First-principles data

We ran HSE06 ΔSCF on r2SCAN+rVV10 geometries on a C atom (in C5H7O2; bonded to H and 2 C) of reacted acetylacetone (enol) (split into C5H7O2 (on Hf) and H (on N)) on aminated monoclinic HfO2(001), with 3.8 bridging NH2 and 3.8 bridging OH per nm² (coverage 0.95 per nm²) (remark: its lab check passed, but had no case like this; the surface is metastable, as it has a lower form; other products may be lower) and found that its C 1s core-electron binding energy (CEBE) from the adsorbate-free substrate's vacuum level on a scale anchored to one measured line is 289.39 eV.
We ran PBEsol on a monolayer of NbOBr2 isostructural with NbOI2 (at +4% strain along the metal-oxygen chain axis with the other axis held, uniform polarization reversal at fixed lattice) (remark: not checked against measurements) and found that its switching barrier is 158.22 meV per 8-atom cell.
We ran r2SCAN-D4/SMD//B3LYP-D4 on Si–Ge bond cleavage in SiF3-GeH3 (a cluster model of SiGe) by OH⁻ in aqueous solution (microsolvated by 3 extra waters, 1 mol/L etchant, associative route) (remark: this method missed its lab check; the change with temperature is unreliable; ωB97M-V's barriers for Ge and SiGe are far above those from measured etch rates) and found that its base-10 logarithm of the per-bond Eyring rate in s⁻¹ at 80 °C and an etchant concentration of 1 mol L⁻¹ is 5.7.
We ran HISS on Al replacing In, plus added H, near the interface of an amorphous Al2O3 layer on amorphous In3GaZn2O8 (at a depth of 2.3 Å in amorphous In3GaZn2O8 from interface 1) (remark: one site in one model; shallow levels aren't counted) and found that its lowest-formation-energy charge state across the whole amorphous In3GaZn2O8 band gap is 1 e.
When Au substitutional at the S site of freestanding single-layer 2H-MoS2 is calculated with rev-vdW-DF2 (remark: such values missed their lab check), the transition level ε(+/0) measured from the VBM is 0.70 eV, the donor ionization energy (+/0) is 1.03 eV, the (+1/0) charge transition level relative to the vacuum level is -5.46 eV, the acceptor ionization energy (0/−) is 1.66 eV, the transition level ε(0/−) measured down from the CBM is 0.07 eV and the (0/-1) charge transition level relative to the vacuum level is -4.50 eV.
When Al substituting for Ni at the Σ9 (221)[1-10] symmetric tilt grain boundary in CsCl-type NiAl (4.06 solute atoms per nm²) is calculated with LAK + Landauer transport (remark: the same calculation in r2SCAN missed its lab check on pure metals' clean boundaries; a lower structure may exist; may not be converged), the change in specific resistance relative to the clean grain boundary is -0.090 fΩ m², the specific resistance is 1.09 fΩ m², the ⟨R⟩, average electron reflection probability is 53.6 % and the G/A (Landauer) is 0.4908 ×10¹⁵ S/m².
When a native Si interstitial in osmium monosilicide (space group Pm-3m) is calculated with r2SCAN (remark: this method missed its lab check on diffusion in compounds; uses lower magnetic states in which it wasn't relaxed), the migration energy ΔEm is 0.03 eV and the activation energy for diffusion (formation + migration), stoichiometric crystal at 300 °C is 6.82 eV.
When the gas-phase reaction PH2(CF3) → PH + CHF3 is calculated with ωB97M-V//PBE0-D3(BJ) (remark: not checked against measurements), the reaction enthalpy ΔHr at T = 298 K is 191.9 kJ mol⁻¹, the ΔGr at 298 K and 1 bar is 149 kJ mol⁻¹, the ΔGr at 500 K and 1 bar is 120 kJ mol⁻¹ and the ΔGr at 700 K and 1 bar is 93 kJ mol⁻¹.
When the gas-phase reaction PdCl2(PMe3)2 → PdCl2(PMe3) + PMe3 is calculated with ωB97M(2)//PBE0-D3(BJ) (remark: not checked against measurements), the bond dissociation enthalpy at 298 K is 180.2 kJ mol⁻¹.
When an In atom (with a share of the trapped electrons; neighbours O at 2.09, 2.31, 2.35 and 2.45 Å; nearest metal Ga at 2.82 Å; 1.87 Å from the defect) at an O vacancy (charge 0; the missing O was bonded to 1 In and 2 Ga; nearest metals Ga at 1.7 Å, In at 1.9 Å, Ga at 2.4 Å, In at 3.3 Å and Ga at 3.4 Å) in amorphous InGaZnO4 cooled from the melt at 3 K/ps is calculated with LAK ΔSCF on r2SCAN geometries (remark: not checked against measurements; a learned potential made the glass), the XPS chemical shift ΔEb of the In 3d level relative to its mean in the defect-free film is 0.06 eV.
We ran LAK on r2SCAN geometries on an In atom (bonded to 6 O; 2.67 Å from the defect) at interstitial H (charge -1; as H on metal; nearest metals Zn at 1.8 Å, In at 1.9 Å, Zn at 2.5 Å, In at 2.7 Å and Ga at 3.3 Å) in amorphous phase of In-Ga-Zn-O with 3:1:2 cation stoichiometry (remark: such values missed their lab check, which had only other elements; a learned potential made the glass; usually not the lowest form at this charge; includes a lasting rearrangement of the glass) and found that its C_Q (e²qQ/h) of ¹¹⁵In is 299 MHz.
When MoO2Cl2 adsorbed on a full inhibitor layer of pyridine (bound by pyridine → pyridine*; 2.1 per nm²) on amorphous SiO2 film surface with an areal OH density of 4.1/nm² (supercell area 1.45 nm², p_gas = 10 Pa) is calculated with transition-state theory on r2SCAN+rVV10 (remark: not checked against measurements; one patch of a glass that a learned potential made; the slab has a lower form; with estimated vibrations), the log10 of the equilibrium fractional coverage by the intact molecule at 400 °C, ignoring reactions is -5.6.
When an Al atom (in CH3AlCl; bonded to C and Cl, and to 2 F of the surface) of reacted AlMe2Cl (split into CH3AlClF (with F from the slab, on F) and CH3 (on Si)) on F-terminated Si(100)-(2×1) (one F per dimer atom) (at a coverage of 0.85/nm²) is calculated with PBEsol ΔSCF on r2SCAN+rVV10 geometries (remark: not checked against measurements; other products may be lower), the Al 2p3/2 CLS (reference: Al bonded to 2 C and Cl in AlMe2Cl gas) is 0.23 eV.
We ran HSE06 on r2SCAN geometries on an O atom (bonded to 2 Ga and 1 Zn; 3.26 Å from the defect) at an O vacancy holding one H (charge +1; as H on metal; the missing O was bonded to 2 Ga and 1 Zn; nearest metals Ga at 1.9 Å, Zn at 1.9 Å, Ga at 2.4 Å, Ga at 3.7 Å and Zn at 3.9 Å) in amorphous phase of In-Ga-Zn-O with 1:3:2 cation stoichiometry (remark: such values missed their lab check; a learned potential made the glass) and found that its ¹⁷O QCC (C_Q) is 5.48 MHz.
We ran PBEsol on rescaled r2SCAN geometries on interstitial B diffusion in scandium trialuminide (space group Pm-3m) (remark: not checked against measurements) and found that its migration barrier for 3D diffusion without ZPE correction is 1.63 eV and its 3D diffusion barrier with r2SCAN zero-point correction is 1.58 eV.
We ran ωB97M-V//PBE0-D3(BJ) on the gas-phase reaction Hf(NHEt)(NMe2)3 → Hf(NMe2)3 + NHEt (remark: not checked against measurements) and found that its bond dissociation enthalpy at 298 K is 418.1 kJ mol⁻¹, its ΔGr at 298 K and 1 bar is 366 kJ mol⁻¹, its ΔGr at 500 K and 1 bar is 328 kJ mol⁻¹ and its ΔGr at 700 K and 1 bar is 290 kJ mol⁻¹.
We ran PBEsol on La-doped rocksalt Al0.83Sc0.17N with 2.08% of the cation sites substituted (zero stress, one Al39Sc8LaN48 special quasirandom structure (SQS)) (remark: the same calculation in HSE06 missed its lab check) and found that its theoretical energy band gap (counting any defect levels) is 1.36 eV.
When the reaction of HF with SiF(OH)3 in water to give H2O and SiF2(OH)2 (solutes in molecular (undissociated) form, 1 M in pure water, implicit solvation only) is calculated with ωB97M-V/SMD//B3LYP-D4 (remark: checked against only a few measurements; the continuum hydrates HF too weakly), the ΔG at 25 °C is -28.8 kJ mol⁻¹ and the electronic energy of reaction is -37.9 kJ mol⁻¹.
When the reaction Ti(CH3)2Cp2* → Ti(CH2)(CH3)Cp2* + H* on Si-terminated C49-TiSi2(021) (axes a < c < b) is calculated with r2SCAN+rVV10//rev-vdW-DF2 (remark: the same calculation in rev-vdW-DF2 missed its lab check), the Ea from the adsorbed reactant is 1.32 eV and the saddle-point energy with respect to the gaseous reactant is -0.09 eV.
We ran HSE06 on LaPd (space group Cmcm) (r2SCAN-relaxed structure, a < c < b) and found that its average Fermi velocity is 6.69 ×10⁵ m/s.
We ran rev-vdW-DF2 on CH3CH2OH(a) → CH3CHOH(a) + H(a) on the Cu(111) facet and found that its stretched C-H bond length in the TS geometry (bond breaking) is 2.05 angstrom, its ν‡ (magnitude of the imaginary frequency, fixed slab) is 225 1/cm, its Q_ads^TS (Bader, net) is -0.02 e and its E_ZPE(TS) − E_ZPE(IS) is -0.19 eV.
We ran DD-RSH-CAM on C on Sc's site in ScAl7N8 (space group Cm) (an ordered alloy) (remark: a charge may not be stable; this method missed its lab check on levels) and found that its ZPL energy for hole capture by the 0 charge state is 4.75 eV, its relaxation energy for hole capture in charge state 0 is 1.27 eV, its ⟨ħω⟩ (h⁺ capture, initial q = 0) is 75 meV, its lower bound on the Huang–Rhys factor S for hole capture in charge state 0 is 16.9, its ΔEb (classical, nonradiative hole capture, q = 0) is 2.37 eV and its emission peak energy for radiative hole capture in charge state 0 is 3.47 eV.
When the nonpolar orthorhombic Pbcn polymorph of HfO2 at cation fractions of 3.12% Gd and 3.12% Nb (zero stress, one Hf30GdNbO64 special quasirandom structure (SQS)) is calculated with r2SCAN+rVV10, the average effective coordination number of O is 2.9 and the average bond length of O is 2.079 angstrom.
When MgO:Be (rock salt, 2 Be_Mg in 16 f.u.) ((001)-oriented film, +2% biaxial epitaxial strain, one SQS supercell, P1 symmetry, apc ≤ bpc) is calculated with LDA (remark: not checked against measurements), the lattice parameter a is 4.218 angstrom, the lattice parameter b is 4.226 angstrom, the cell length c is 4.086 angstrom, the formula unit volume Vfu is 18.21 Å^3 and the maximum deviation of the cell angles from 90° is 0.6 °.